DFT-r2SCAN predicts that Mn6FePtGe [Pm] has a net magnetic moment μ of 0.4 μ_B/atom. r²SCAN+rVV10 predicts that CaSb2Br2 [R-3m] has a volumetric mass density of 4.31 g/cm³, an energy above the convex hull of competing phases of 40 meV atom⁻¹ and an atomisation energy per atom of 3.49 eV/atom. DFT-PBE predicts that NaSnSb [P63mc] has a ΔHf of -0.2 eV/atom. r²SCAN+rVV10 predicts that Zr5Sb3 [P63/mcm] has an atomic volume of 22 Å³ per atom.